First-principles data

According to HSE06, rhombohedral ZnMn2CrO6 (space group R3) has a maximum site-projected spin moment of 3.559 μ_B.

According to r²SCAN+rVV10, tetragonal Cr5B3 (space group I4/mcm) ([001]–[100] shear strain: +2.25%) has a DOS within ~0.4 eV of EF of 0.747 states/eV per atom.